First-principles data

Calculations on rhombohedral NiScO3 (R-3c) with HSE06 (remark: doubtful: it includes the strain energy of another functional's geometry) yield an energy of formation of -2.25 eV/atom.

With r²SCAN+D3(BJ), we obtain for C14H20AgF12N2O2 (P2/c) an energy of formation of -0.72 eV/atom.

With LAK, we obtain for tetragonal AlPd2Pt (P4/mmm) an energy of formation of -0.56 eV/atom.

With SevenNet-l3i5 (machine-learned potential), we obtain for tetragonal Al3PtIr2 (P4/mmm) an energy of formation of -0.97 eV/atom.

Calculations on NbRhPtPd (P4mm) with r2SCAN yield an energy of formation of -0.37 eV/atom.

Calculations on rhombohedral MoVCl6 (R-3) with HSE06 yield an energy of formation of -1.29 eV/atom.

Calculations on orthorhombic Bi2CoBa (Cmcm) (spins ferromagnetic) with vdW-DF-cx (remark: doubtful: it includes the strain energy of another functional's geometry) yield an energy of formation of -0.33 eV/atom.

With PET-OMat-S (machine-learned potential), we obtain for monoclinic W3HfC2N2 (C2/m) an energy of formation of -0.36 eV/atom.

Calculations on RuIr6Ag3 (P3m1) with HSE06 (remark: doubtful: it includes the strain energy of another functional's geometry) yield an energy of formation of 0.20 eV/atom.

Calculations on rhombohedral Sn4Fe3Mn (R3) with PBEsol yield an energy of formation of 0.13 eV/atom.

With SevenNet-l3i5 (machine-learned potential), we obtain for orthorhombic CoMg2Ca (Cmcm) an energy of formation of 0.05 eV/atom.

Calculations on trigonal CdSb4Te7 (P-3m1) with rev-vdW-DF2 yield an energy of formation of -0.16 eV/atom.